[rev-vdW-DF2] acac adsorbed on Al/Cu-terminated θ-CuAl2(101), acac: acetylacetonate (remark: this method missed its lab check): formation energy referenced to gas-phase CH4, H2O and H2 = 3.36 eV